Relaxed structures from a DFT study of the reaction NH3(g) + CH3* → NH2* + CH4(g) (exchange with a surface group; the molecule's H atom bonds to the surface group's C atom, and the rest of the molecule stays on the surface) at a surface Ga atom on otherwise H-covered Al0.5Ga0.5N(0001); H on three top atoms in four, a neighbouring Ga bears H

They can include metastable forms, forms that only their symmetry keeps from distorting, and reference structures, such as a clean host or a free molecule. Many lattices were held, and may come from another functional. Learned potentials proposed many of the starting structures, and made any amorphous part.

A slab (23 Al, 3 B, 1 C, 9 F, 25 Ga, 20 H and 48 N atoms), relaxed in r2SCAN+rVV10 with the first 45 atoms held:
129
Lattice="10.8785 0 0 -5.4393 9.421 0 0 0 27.5" pbc="T T F"
F 3.048 1.156 6
F 8.353 2.062 6
F -0.523 3.063 6
F -2.391 4.296 6
F 2.914 5.202 6
F 4.916 6.203 6
F 3.048 7.436 6
F -2.525 8.343 6
F -0.523 9.344 6
B 3.626 0 6.457
B -1.813 3.14 6.457
B 3.626 6.281 6.457
H 9.065 0 6.987
H 0.906 1.57 6.987
H 6.346 1.57 6.987
H 3.626 3.14 6.987
H 0.906 4.71 6.987
H 6.346 4.71 6.987
H -1.813 6.281 6.987
H -4.533 7.851 6.987
H 0.906 7.851 6.987
N 3.626 0 7.997
N 9.065 0 7.997
N 0.906 1.57 7.997
N 6.346 1.57 7.997
N -1.813 3.14 7.997
N 3.626 3.14 7.997
N 0.906 4.71 7.997
N 6.346 4.71 7.997
N -1.813 6.281 7.997
N 3.626 6.281 7.997
N -4.533 7.851 7.997
N 0.906 7.851 7.997
Ga 1.813 0 8.61
Ga 7.252 0 8.61
Ga -0.906 1.57 8.61
Al 4.533 1.57 8.61
Ga 1.813 3.14 8.61
Ga 7.252 3.14 8.61
Al -0.907 4.71 8.61
Al 4.533 4.71 8.61
Al -3.626 6.281 8.61
Al 1.813 6.281 8.61
Al -0.907 7.851 8.61
Ga 4.533 7.851 8.61
N 4.587 1.579 10.497
N 1.789 3.177 10.539
N -0.889 4.666 10.5
N 4.529 4.715 10.479
N -3.65 6.32 10.483
N 1.757 6.28 10.504
N -0.852 7.844 10.491
N 9.921 1.565 10.567
N 7.27 3.104 10.564
N 4.545 7.899 10.568
N -3.65 9.394 10.554
N 1.814 9.414 10.557
Ga -1.807 6.275 11.146
Al 0.918 7.852 11.147
Al 9.051 0.006 11.162
Ga 0.889 1.575 11.183
Al 6.362 1.559 11.161
Ga 3.628 3.139 11.175
Al 9.063 3.141 11.156
Al 0.892 4.718 11.155
Ga 6.343 4.71 11.17
Ga 3.609 6.29 11.165
Al 6.337 7.853 11.16
Ga -1.8 9.419 11.158
N 9.016 0.003 13.036
N 6.388 1.563 13.044
N 0.896 4.711 13.046
N 0.957 7.847 13.032
N 6.343 7.842 13.034
N 3.637 0.002 13.114
N 0.923 1.621 13.111
N -1.843 3.192 13.068
N 3.597 3.177 13.11
N 6.304 4.676 13.102
N -1.801 6.243 13.076
N 3.594 6.23 13.134
Ga 1.777 0.002 13.737
Ga 4.562 1.614 13.727
Ga 9.96 1.561 13.699
Al 7.225 3.137 13.667
Al 1.806 3.167 13.743
Al -0.891 4.72 13.673
Al 4.532 4.685 13.723
Al 1.771 6.269 13.668
Ga -0.871 7.813 13.71
Ga 4.528 7.872 13.703
Al 1.807 9.417 13.707
Ga 7.242 6.269 13.766
N 7.204 3.104 15.562
N 1.788 3.178 15.601
N -0.875 4.726 15.569
N 4.533 4.694 15.613
N 1.735 6.287 15.567
N 1.81 9.412 15.573
N 1.84 0.004 15.689
N 9.952 1.515 15.653
N 4.565 1.555 15.683
N -3.624 6.284 15.668
N -0.872 7.868 15.667
N 4.52 7.907 15.662
Al 3.648 0.001 15.902
Ga 9.05 3.143 15.911
Ga 3.592 6.288 15.913
Al 9.006 0.001 16.33
Al 6.377 1.533 16.292
Al 0.901 4.706 16.281
Al 0.931 7.878 16.296
Ga 0.909 1.609 16.41
Ga 3.584 3.14 16.441
Ga 6.35 4.707 16.396
Ga -1.812 6.279 16.412
Ga -4.527 7.84 16.446
H 6.46 1.569 17.876
H 0.87 4.731 17.866
H 6.384 4.655 17.94
H 0.982 7.853 17.88
H 3.582 9.418 17.913
H 0.867 1.587 17.954
H -1.772 6.235 17.956
H 6.331 7.848 17.992
C 3.635 3.159 18.397
H 3.045 2.338 18.812
H 4.661 3.064 18.753
H 3.206 4.088 18.782

A slab (23 Al, 3 B, 1 C, 9 F, 25 Ga, 23 H and 49 N atoms), relaxed in r2SCAN+rVV10 with the first 45 atoms held:
133
Lattice="10.8785 0 0 -5.4393 9.421 0 0 0 27.5" pbc="T T F"
F 3.048 1.156 6
F 8.353 2.062 6
F -0.523 3.063 6
F -2.391 4.296 6
F 2.914 5.202 6
F 4.916 6.203 6
F 3.048 7.436 6
F -2.525 8.343 6
F -0.523 9.344 6
B 3.626 0 6.457
B -1.813 3.14 6.457
B 3.626 6.281 6.457
H 9.065 0 6.987
H 0.906 1.57 6.987
H 6.346 1.57 6.987
H 3.626 3.14 6.987
H 0.906 4.71 6.987
H 6.346 4.71 6.987
H -1.813 6.281 6.987
H -4.533 7.851 6.987
H 0.906 7.851 6.987
N 3.626 0 7.997
N 9.065 0 7.997
N 0.906 1.57 7.997
N 6.346 1.57 7.997
N -1.813 3.14 7.997
N 3.626 3.14 7.997
N 0.906 4.71 7.997
N 6.346 4.71 7.997
N -1.813 6.281 7.997
N 3.626 6.281 7.997
N -4.533 7.851 7.997
N 0.906 7.851 7.997
Ga 1.813 0 8.61
Ga 7.252 0 8.61
Ga -0.906 1.57 8.61
Al 4.533 1.57 8.61
Ga 1.813 3.14 8.61
Ga 7.252 3.14 8.61
Al -0.907 4.71 8.61
Al 4.533 4.71 8.61
Al -3.626 6.281 8.61
Al 1.813 6.281 8.61
Al -0.907 7.851 8.61
Ga 4.533 7.851 8.61
N 4.591 1.582 10.491
N 1.792 3.176 10.54
N -0.887 4.666 10.502
N 4.531 4.716 10.481
N -3.647 6.322 10.484
N 1.759 6.28 10.506
N -0.848 7.842 10.486
N -3.649 9.395 10.548
N 9.924 1.565 10.57
N 7.273 3.104 10.567
N 4.548 7.899 10.571
N 1.816 9.415 10.559
Ga 3.643 -0.001 11.146
Ga -1.803 6.279 11.149
Al 0.917 7.853 11.15
Al 9.053 0.006 11.162
Ga 0.895 1.573 11.187
Al 6.361 1.559 11.165
Al -1.813 3.14 11.158
Ga 3.632 3.136 11.177
Al 0.895 4.717 11.155
Ga 6.347 4.711 11.167
Ga 3.612 6.291 11.165
Al -4.535 7.856 11.162
N 9.021 0.004 13.039
N 6.385 1.562 13.05
N 0.901 4.712 13.049
N -4.522 7.849 13.037
N 0.957 7.849 13.034
N 3.643 0.004 13.077
N 0.933 1.616 13.117
N -1.839 3.191 13.076
N 3.601 3.171 13.112
N 6.31 4.676 13.102
N -1.795 6.249 13.079
N 3.6 6.234 13.142
Ga 4.548 1.588 13.749
Ga 9.972 1.559 13.696
Al 7.224 3.133 13.664
Al 1.812 3.166 13.738
Al -0.887 4.726 13.669
Al 4.537 4.68 13.711
Al 1.772 6.274 13.663
Ga -0.883 7.84 13.725
Ga 4.544 7.88 13.697
Al 1.809 9.417 13.698
Ga 1.82 0.004 13.758
Ga 7.249 6.272 13.758
N 7.208 3.101 15.568
N 1.791 3.18 15.6
N -0.867 4.726 15.572
N 4.541 4.695 15.601
N 1.74 6.289 15.574
N 1.816 9.411 15.572
N 1.863 0.001 15.688
N 4.557 1.547 15.686
N 9.957 1.513 15.661
N -3.622 6.279 15.666
N -0.877 7.879 15.654
N 4.529 7.909 15.667
Ga 9.056 3.142 15.898
Ga 3.602 6.289 15.891
Al -1.784 9.418 16.189
Al 9.009 0 16.324
Al 6.367 1.532 16.268
Al 0.908 4.704 16.279
Al 0.919 7.879 16.258
Ga 0.923 1.592 16.385
Ga 3.598 3.138 16.407
Ga 6.352 4.706 16.387
Ga -1.8 6.289 16.379
Ga -4.513 7.85 16.42
H 6.408 1.533 17.865
H 0.911 1.574 17.941
H 6.366 4.643 17.934
H 0.883 4.732 17.868
H -1.777 6.265 17.935
H 0.894 7.897 17.862
H 3.567 9.407 17.912
H -4.501 7.849 17.981
N -1.698 9.344 18.161
C 3.625 3.268 18.376
H -0.831 8.862 18.43
H 3.763 0.849 18.591
H -2.48 8.828 18.567
H 3.572 4.319 18.675
H 2.76 2.777 18.83
H 4.557 2.868 18.787

A slab (23 Al, 3 B, 1 C, 9 F, 25 Ga, 23 H and 49 N atoms), relaxed in r2SCAN+rVV10 with the first 45 atoms held:
133
Lattice="10.8785 0 0 -5.4393 9.421 0 0 0 27.5" pbc="T T F"
F 3.048 1.156 6
F 8.353 2.062 6
F -0.523 3.063 6
F -2.391 4.296 6
F 2.914 5.202 6
F 4.916 6.203 6
F 3.048 7.436 6
F -2.525 8.343 6
F -0.523 9.344 6
B 3.626 0 6.457
B -1.813 3.14 6.457
B 3.626 6.281 6.457
H 9.065 0 6.987
H 0.906 1.57 6.987
H 6.346 1.57 6.987
H 3.626 3.14 6.987
H 0.906 4.71 6.987
H 6.346 4.71 6.987
H -1.813 6.281 6.987
H -4.533 7.851 6.987
H 0.906 7.851 6.987
N 3.626 0 7.997
N 9.065 0 7.997
N 0.906 1.57 7.997
N 6.346 1.57 7.997
N -1.813 3.14 7.997
N 3.626 3.14 7.997
N 0.906 4.71 7.997
N 6.346 4.71 7.997
N -1.813 6.281 7.997
N 3.626 6.281 7.997
N -4.533 7.851 7.997
N 0.906 7.851 7.997
Ga 1.813 0 8.61
Ga 7.252 0 8.61
Ga -0.906 1.57 8.61
Al 4.533 1.57 8.61
Ga 1.813 3.14 8.61
Ga 7.252 3.14 8.61
Al -0.907 4.71 8.61
Al 4.533 4.71 8.61
Al -3.626 6.281 8.61
Al 1.813 6.281 8.61
Al -0.907 7.851 8.61
Ga 4.533 7.851 8.61
N 4.59 1.582 10.495
N 1.794 3.176 10.543
N -0.887 4.668 10.5
N 4.532 4.715 10.485
N -3.645 6.323 10.484
N 1.76 6.281 10.506
N -0.847 7.842 10.483
N -3.648 9.394 10.546
N 9.925 1.565 10.567
N 7.273 3.105 10.565
N 4.549 7.9 10.57
N 1.816 9.415 10.556
Ga -1.798 9.415 11.148
Al 9.052 0.007 11.161
Ga 0.895 1.569 11.187
Al 6.364 1.559 11.161
Al -1.812 3.141 11.155
Ga 3.634 3.136 11.182
Al 0.894 4.718 11.151
Ga 6.351 4.715 11.168
Ga -1.801 6.282 11.153
Ga 3.612 6.293 11.164
Al -4.534 7.858 11.164
Al 0.915 7.855 11.153
N 9.021 0.005 13.035
N 6.392 1.562 13.045
N 0.9 4.713 13.043
N -4.519 7.854 13.037
N 0.955 7.852 13.035
N 0.933 1.614 13.115
N -1.837 3.192 13.068
N 3.606 3.171 13.135
N 6.316 4.682 13.105
N 3.603 6.235 13.141
N -1.79 6.255 13.079
N -1.798 9.417 13.077
Ga 4.563 1.557 13.733
Ga 9.97 1.559 13.695
Al 7.23 3.135 13.662
Al 1.796 3.167 13.716
Al -0.891 4.728 13.666
Al 4.548 4.695 13.703
Al 1.77 6.278 13.657
Ga 4.548 7.886 13.698
Al 1.812 9.415 13.705
Ga 1.824 0.004 13.781
Ga -3.619 6.284 13.764
Ga -0.882 7.843 13.76
N 7.213 3.108 15.56
N 1.786 3.182 15.604
N -0.865 4.723 15.56
N 4.548 4.704 15.633
N 1.737 6.285 15.557
N 1.814 9.418 15.576
N 1.852 0.007 15.698
N 4.572 1.528 15.683
N 9.959 1.515 15.651
N -3.613 6.293 15.669
N -0.872 7.886 15.681
N 4.523 7.91 15.657
Ga 9.063 3.143 15.9
Ga 3.586 6.311 15.9
Ga 3.609 3.102 16.12
Al 9.009 0.004 16.326
Al 6.384 1.538 16.287
Al 0.892 4.724 16.267
Al 0.921 7.881 16.289
Al -1.805 9.402 16.348
Ga 0.913 1.57 16.42
Ga 6.4 4.718 16.393
Ga -1.79 6.304 16.417
Ga -4.513 7.858 16.44
H 9.036 0.017 17.912
H 6.436 1.616 17.875
H 0.897 4.742 17.854
H 6.41 4.654 17.938
H 1.058 7.828 17.871
H 0.855 1.69 17.961
H -1.771 6.136 17.953
H 6.275 7.81 17.987
N 3.565 0.135 18.139
H 3.567 2.351 18.179
H 2.844 4.086 18.216
C 3.598 3.386 18.594
H 4.604 3.801 18.605
H 4.396 0.021 18.708
H -2.668 9.221 18.669
H 3.283 3.182 19.622

A slab (23 Al, 3 B, 1 C, 9 F, 25 Ga, 23 H and 49 N atoms), relaxed in r2SCAN+rVV10 with the first 45 atoms held:
133
Lattice="10.8785 0 0 -5.4393 9.421 0 0 0 27.5" pbc="T T F"
F 3.048 1.156 6
F 8.353 2.062 6
F -0.523 3.063 6
F -2.391 4.296 6
F 2.914 5.202 6
F 4.916 6.203 6
F 3.048 7.436 6
F -2.525 8.343 6
F -0.523 9.344 6
B 3.626 0 6.457
B -1.813 3.14 6.457
B 3.626 6.281 6.457
H 9.065 0 6.987
H 0.906 1.57 6.987
H 6.346 1.57 6.987
H 3.626 3.14 6.987
H 0.906 4.71 6.987
H 6.346 4.71 6.987
H -1.813 6.281 6.987
H -4.533 7.851 6.987
H 0.906 7.851 6.987
N 3.626 0 7.997
N 9.065 0 7.997
N 0.906 1.57 7.997
N 6.346 1.57 7.997
N -1.813 3.14 7.997
N 3.626 3.14 7.997
N 0.906 4.71 7.997
N 6.346 4.71 7.997
N -1.813 6.281 7.997
N 3.626 6.281 7.997
N -4.533 7.851 7.997
N 0.906 7.851 7.997
Ga 1.813 0 8.61
Ga 7.252 0 8.61
Ga -0.906 1.57 8.61
Al 4.533 1.57 8.61
Ga 1.813 3.14 8.61
Ga 7.252 3.14 8.61
Al -0.907 4.71 8.61
Al 4.533 4.71 8.61
Al -3.626 6.281 8.61
Al 1.813 6.281 8.61
Al -0.907 7.851 8.61
Ga 4.533 7.851 8.61
N 4.592 1.58 10.493
N 1.788 3.177 10.539
N -0.887 4.673 10.506
N 4.532 4.718 10.479
N -3.644 6.32 10.492
N 1.761 6.28 10.511
N -0.847 7.834 10.483
N -3.656 9.389 10.545
N 9.921 1.563 10.569
N 7.275 3.113 10.561
N 4.55 7.891 10.571
N 1.819 9.403 10.554
Al 6.379 1.556 11.137
Ga -1.803 9.403 11.13
Ga 0.894 1.569 11.182
Al -1.81 3.146 11.153
Ga 3.629 3.144 11.167
Al 0.894 4.721 11.16
Ga 6.341 4.714 11.178
Ga -1.802 6.284 11.17
Ga 3.612 6.287 11.178
Al 0.911 7.847 11.162
Al 6.34 7.851 11.173
Al 3.616 9.417 11.16
N 6.431 1.557 13.004
N 3.59 9.401 13.034
N 0.929 1.611 13.109
N -1.83 3.202 13.067
N 3.596 3.175 13.102
N 0.902 4.715 13.056
N 6.294 4.675 13.122
N -1.794 6.265 13.111
N -4.527 7.843 13.051
N 0.939 7.842 13.055
N -1.808 9.406 13.053
N 3.598 6.218 13.158
Ga 4.581 1.569 13.613
Al 7.234 3.136 13.647
Ga 9.963 1.55 13.672
Al 1.801 3.16 13.716
Al -0.884 4.735 13.678
Al 1.776 6.275 13.693
Ga 4.539 7.852 13.728
Al 1.819 9.404 13.686
Ga 1.818 0.001 13.763
Al 4.522 4.671 13.756
Ga 7.244 6.27 13.781
Ga -0.897 7.864 13.796
N 4.657 1.531 15.484
N 7.227 3.112 15.544
N 9.93 1.509 15.622
N 1.777 3.157 15.596
N -0.862 4.741 15.584
N 1.729 6.289 15.596
N 1.829 9.396 15.559
N 1.848 0.023 15.695
N 4.494 4.635 15.706
N 7.242 6.269 15.693
N 4.523 7.877 15.687
N -0.919 7.956 15.767
Ga -1.812 3.152 15.886
Ga 3.578 6.271 16.047
Al 3.633 0.163 16.249
Al 6.398 1.531 16.183
Ga 3.588 2.948 16.236
Al 0.909 4.702 16.274
Al 0.912 7.893 16.306
Al 3.571 9.412 16.309
Ga 0.861 1.58 16.382
Ga 6.361 4.678 16.411
Ga -1.815 6.311 16.433
Ga -4.508 7.858 16.439
N 3.496 1.491 17.744
H 6.328 1.585 17.784
H 9.023 0.03 17.898
H 0.722 1.646 17.927
H 0.946 4.667 17.868
H 1.029 7.868 17.894
H 6.403 4.559 17.957
H -1.784 6.182 17.978
H -4.507 7.88 17.994
H 4.388 1.551 18.243
H 4.021 7.07 18.238
H 2.722 5.759 18.289
H 2.749 1.496 18.434
C 3.633 6.173 18.739
H 4.415 5.422 18.832
H 3.323 6.527 19.725

A slab (23 Al, 3 B, 1 C, 9 F, 25 Ga, 23 H and 49 N atoms), relaxed in r2SCAN+rVV10 with the first 45 atoms held:
133
Lattice="10.8785 0 0 -5.4393 9.421 0 0 0 27.5" pbc="T T F"
F 3.048 1.156 6
F 8.353 2.062 6
F -0.523 3.063 6
F -2.391 4.296 6
F 2.914 5.202 6
F 4.916 6.203 6
F 3.048 7.436 6
F -2.525 8.343 6
F -0.523 9.344 6
B 3.626 0 6.457
B -1.813 3.14 6.457
B 3.626 6.281 6.457
H 9.065 0 6.987
H 0.906 1.57 6.987
H 6.346 1.57 6.987
H 3.626 3.14 6.987
H 0.906 4.71 6.987
H 6.346 4.71 6.987
H -1.813 6.281 6.987
H -4.533 7.851 6.987
H 0.906 7.851 6.987
N 3.626 0 7.997
N 9.065 0 7.997
N 0.906 1.57 7.997
N 6.346 1.57 7.997
N -1.813 3.14 7.997
N 3.626 3.14 7.997
N 0.906 4.71 7.997
N 6.346 4.71 7.997
N -1.813 6.281 7.997
N 3.626 6.281 7.997
N -4.533 7.851 7.997
N 0.906 7.851 7.997
Ga 1.813 0 8.61
Ga 7.252 0 8.61
Ga -0.906 1.57 8.61
Al 4.533 1.57 8.61
Ga 1.813 3.14 8.61
Ga 7.252 3.14 8.61
Al -0.907 4.71 8.61
Al 4.533 4.71 8.61
Al -3.626 6.281 8.61
Al 1.813 6.281 8.61
Al -0.907 7.851 8.61
Ga 4.533 7.851 8.61
N 4.593 1.581 10.493
N 1.788 3.178 10.539
N -0.886 4.674 10.505
N 4.533 4.719 10.479
N -3.644 6.321 10.492
N 1.761 6.281 10.511
N -0.847 7.835 10.483
N -3.656 9.391 10.544
N 9.921 1.564 10.569
N 7.276 3.114 10.561
N 4.55 7.892 10.571
N 1.819 9.404 10.553
Al 6.38 1.557 11.138
Ga -1.803 9.405 11.129
Ga 0.894 1.571 11.182
Al -1.809 3.147 11.154
Ga 3.63 3.145 11.167
Al 0.894 4.722 11.16
Ga 6.342 4.715 11.178
Ga -1.802 6.284 11.17
Ga 3.612 6.288 11.178
Al 0.912 7.848 11.162
Al 6.34 7.853 11.173
Al 3.617 9.418 11.16
N 6.432 1.559 13.004
N 3.591 9.403 13.034
N 0.929 1.614 13.11
N -1.829 3.204 13.069
N 3.596 3.177 13.102
N 0.903 4.717 13.056
N 6.295 4.677 13.122
N -1.793 6.266 13.111
N -4.526 7.846 13.051
N 0.94 7.845 13.055
N -1.807 9.409 13.052
N 3.599 6.221 13.157
Ga 4.582 1.572 13.613
Al 7.235 3.139 13.649
Ga 9.963 1.552 13.675
Al 1.802 3.163 13.718
Al -0.882 4.737 13.681
Al 1.777 6.277 13.691
Ga 4.539 7.855 13.729
Al 1.82 9.406 13.686
Ga 1.819 0.005 13.761
Al 4.522 4.673 13.755
Ga 7.245 6.272 13.78
Ga -0.897 7.867 13.793
N 4.658 1.535 15.485
N 7.229 3.116 15.547
N 9.929 1.508 15.626
N 1.778 3.16 15.597
N -0.857 4.743 15.588
N 1.731 6.293 15.592
N 1.83 9.398 15.559
N 1.85 0.027 15.693
N 4.494 4.636 15.703
N 7.244 6.271 15.692
N 4.526 7.877 15.69
N -0.921 7.958 15.763
Ga -1.81 3.154 15.89
Ga 3.581 6.272 16.046
Al 3.634 0.166 16.247
Al 6.399 1.533 16.184
Ga 3.589 2.952 16.238
Al 0.915 4.707 16.282
Al 0.908 7.896 16.298
Al 3.572 9.409 16.316
Ga 0.862 1.582 16.381
Ga 6.361 4.681 16.412
Ga -1.814 6.313 16.433
Ga -4.504 7.863 16.434
N 3.499 1.494 17.745
H 6.328 1.585 17.785
H 9.017 0.019 17.906
H 0.726 1.649 17.927
H 0.964 4.68 17.875
H 1.014 7.871 17.887
H 6.388 4.574 17.959
H -1.784 6.19 17.978
H -4.487 7.885 17.99
H 4.391 1.553 18.243
H 2.731 6.392 18.201
H 4.578 6.541 18.289
H 2.752 1.498 18.435
C 3.66 6.137 18.73
H 3.74 5.06 18.863
H 3.556 6.635 19.696

A slab (23 Al, 3 B, 1 C, 9 F, 25 Ga, 23 H and 49 N atoms), relaxed in r2SCAN+rVV10 with the first 45 atoms held:
133
Lattice="10.8785 0 0 -5.4393 9.421 0 0 0 27.5" pbc="T T F"
F 3.048 1.156 6
F 8.353 2.062 6
F -0.523 3.063 6
F -2.391 4.296 6
F 2.914 5.202 6
F 4.916 6.203 6
F 3.048 7.436 6
F -2.525 8.343 6
F -0.523 9.344 6
B 3.626 0 6.457
B -1.813 3.14 6.457
B 3.626 6.281 6.457
H 9.065 0 6.987
H 0.906 1.57 6.987
H 6.346 1.57 6.987
H 3.626 3.14 6.987
H 0.906 4.71 6.987
H 6.346 4.71 6.987
H -1.813 6.281 6.987
H -4.533 7.851 6.987
H 0.906 7.851 6.987
N 3.626 0 7.997
N 9.065 0 7.997
N 0.906 1.57 7.997
N 6.346 1.57 7.997
N -1.813 3.14 7.997
N 3.626 3.14 7.997
N 0.906 4.71 7.997
N 6.346 4.71 7.997
N -1.813 6.281 7.997
N 3.626 6.281 7.997
N -4.533 7.851 7.997
N 0.906 7.851 7.997
Ga 1.813 0 8.61
Ga 7.252 0 8.61
Ga -0.906 1.57 8.61
Al 4.533 1.57 8.61
Ga 1.813 3.14 8.61
Ga 7.252 3.14 8.61
Al -0.907 4.71 8.61
Al 4.533 4.71 8.61
Al -3.626 6.281 8.61
Al 1.813 6.281 8.61
Al -0.907 7.851 8.61
Ga 4.533 7.851 8.61
N 4.591 1.583 10.491
N 1.791 3.176 10.54
N -0.888 4.666 10.502
N 4.53 4.716 10.481
N -3.648 6.321 10.483
N 1.758 6.279 10.505
N -0.849 7.842 10.486
N -3.649 9.394 10.547
N 9.923 1.565 10.569
N 7.272 3.103 10.566
N 4.547 7.899 10.57
N 1.815 9.415 10.559
Ga 3.642 0 11.144
Ga -1.803 6.278 11.147
Al 0.917 7.853 11.149
Al 9.052 0.006 11.161
Ga 0.894 1.572 11.187
Al 6.36 1.559 11.165
Al -1.814 3.14 11.157
Ga 3.63 3.136 11.177
Al 0.894 4.717 11.154
Ga 6.346 4.71 11.166
Ga 3.611 6.291 11.164
Al -4.536 7.856 11.16
N 9.02 0.003 13.038
N 6.383 1.561 13.05
N 0.9 4.711 13.048
N -4.525 7.848 13.035
N 0.956 7.848 13.034
N 3.642 0.004 13.075
N 0.932 1.615 13.116
N -1.84 3.19 13.074
N 3.6 3.17 13.112
N 6.308 4.673 13.1
N -1.796 6.248 13.076
N 3.598 6.232 13.14
Ga 9.972 1.558 13.694
Al 7.224 3.132 13.664
Al 1.81 3.165 13.737
Al -0.887 4.724 13.667
Al 4.536 4.679 13.711
Al 1.77 6.273 13.663
Ga -0.884 7.84 13.72
Ga 4.541 7.876 13.696
Al 1.808 9.417 13.698
Ga 1.819 0.001 13.755
Ga 4.546 1.588 13.751
Ga 7.247 6.27 13.752
N 7.208 3.1 15.567
N 1.79 3.18 15.601
N -0.868 4.725 15.569
N 4.541 4.694 15.603
N 1.739 6.288 15.574
N -0.878 7.88 15.65
N 1.815 9.411 15.573
N 1.862 0 15.685
N 4.555 1.546 15.689
N 9.958 1.512 15.658
N -3.623 6.279 15.66
N 4.527 7.907 15.664
Ga 9.056 3.141 15.898
Ga 3.6 6.286 15.892
Al -1.786 9.416 16.189
Al 9.009 -0.001 16.322
Al 6.366 1.532 16.27
Al 0.906 4.703 16.279
Al 0.917 7.878 16.256
Ga 0.924 1.591 16.384
Ga 3.597 3.138 16.41
Ga 6.353 4.706 16.385
Ga -1.801 6.289 16.371
Ga -4.515 7.85 16.415
H 6.406 1.536 17.867
H 0.911 1.566 17.939
H 0.877 4.735 17.869
H 6.372 4.651 17.934
H -1.775 6.265 17.927
H 0.887 7.892 17.86
H 3.573 9.406 17.912
H -4.504 7.852 17.975
N -1.716 9.327 18.162
C 3.616 3.272 18.379
H -0.896 8.772 18.435
H 3.822 0.825 18.595
H -2.544 8.881 18.561
H 3.522 4.322 18.674
H 2.767 2.752 18.832
H 4.56 2.906 18.794

A slab (23 Al, 3 B, 9 F, 25 Ga, 19 H and 49 N atoms), relaxed in r2SCAN+rVV10 with the first 45 atoms held:
128
Lattice="10.8785 0 0 -5.4393 9.421 0 0 0 27.5" pbc="T T F"
F 3.048 1.156 6
F 8.353 2.062 6
F -0.523 3.063 6
F -2.391 4.296 6
F 2.914 5.202 6
F 4.916 6.203 6
F 3.048 7.436 6
F -2.525 8.343 6
F -0.523 9.344 6
B 3.626 0 6.457
B -1.813 3.14 6.457
B 3.626 6.281 6.457
H 9.065 0 6.987
H 0.906 1.57 6.987
H 6.346 1.57 6.987
H 3.626 3.14 6.987
H 0.906 4.71 6.987
H 6.346 4.71 6.987
H -1.813 6.281 6.987
H -4.533 7.851 6.987
H 0.906 7.851 6.987
N 3.626 0 7.997
N 9.065 0 7.997
N 0.906 1.57 7.997
N 6.346 1.57 7.997
N -1.813 3.14 7.997
N 3.626 3.14 7.997
N 0.906 4.71 7.997
N 6.346 4.71 7.997
N -1.813 6.281 7.997
N 3.626 6.281 7.997
N -4.533 7.851 7.997
N 0.906 7.851 7.997
Ga 1.813 0 8.61
Ga 7.252 0 8.61
Ga -0.906 1.57 8.61
Al 4.533 1.57 8.61
Ga 1.813 3.14 8.61
Ga 7.252 3.14 8.61
Al -0.907 4.71 8.61
Al 4.533 4.71 8.61
Al -3.626 6.281 8.61
Al 1.813 6.281 8.61
Al -0.907 7.851 8.61
Ga 4.533 7.851 8.61
N 4.592 1.579 10.493
N 1.785 3.176 10.538
N -0.889 4.673 10.505
N 4.532 4.717 10.48
N -3.644 6.32 10.492
N 1.76 6.28 10.512
N -0.849 7.833 10.483
N -3.656 9.389 10.544
N 9.919 1.564 10.569
N 7.275 3.113 10.561
N 4.549 7.891 10.572
N 1.818 9.404 10.553
Al 6.378 1.557 11.139
Ga -1.804 9.403 11.13
Ga 0.891 1.568 11.183
Al -1.811 3.146 11.156
Ga 3.626 3.142 11.164
Al 0.891 4.719 11.158
Ga 6.342 4.714 11.177
Ga -1.802 6.282 11.173
Ga 3.611 6.286 11.176
Al 0.909 7.849 11.159
Al 6.341 7.851 11.172
Al 3.615 9.418 11.159
N 6.43 1.559 13.006
N 3.587 9.405 13.032
N 0.927 1.609 13.11
N -1.831 3.204 13.072
N 3.593 3.171 13.097
N 0.898 4.712 13.053
N 6.294 4.674 13.122
N -1.793 6.263 13.115
N -4.525 7.842 13.05
N 0.935 7.847 13.05
N -1.809 9.406 13.053
N 3.597 6.219 13.164
Ga 4.58 1.568 13.616
Ga 9.961 1.553 13.677
Al 7.235 3.136 13.654
Al 1.799 3.158 13.717
Al -0.882 4.734 13.69
Al 4.522 4.661 13.745
Al 1.763 6.276 13.676
Ga 4.542 7.863 13.718
Al 1.817 9.405 13.688
Ga 1.818 0.001 13.767
Ga 7.244 6.268 13.785
Ga -0.899 7.865 13.8
N 4.654 1.532 15.487
N 9.926 1.507 15.624
N 7.226 3.118 15.553
N 1.776 3.155 15.593
N -0.851 4.738 15.601
N 1.72 6.293 15.577
N 1.828 9.397 15.558
N 1.846 0.019 15.699
N 4.488 4.629 15.698
N 7.242 6.267 15.696
N 4.523 7.881 15.686
N -0.919 7.955 15.769
Ga -1.812 3.152 15.898
Ga 3.574 6.272 15.943
Al 6.396 1.531 16.187
Ga 3.579 2.942 16.247
Al 3.632 0.161 16.254
Al 0.929 4.705 16.292
Al 0.913 7.895 16.31
Al 3.566 9.411 16.321
Ga 0.858 1.578 16.383
Ga 6.353 4.684 16.422
Ga -1.815 6.311 16.44
Ga -4.51 7.854 16.45
N 3.495 1.486 17.748
H 6.325 1.582 17.786
H 9.013 0.038 17.906
H 0.72 1.656 17.927
H 1.05 4.69 17.881
H 1.042 7.865 17.894
H 6.342 4.585 17.969
H -1.79 6.191 17.985
H -4.521 7.867 18.002
H 4.385 1.549 18.247
H 2.748 1.492 18.439
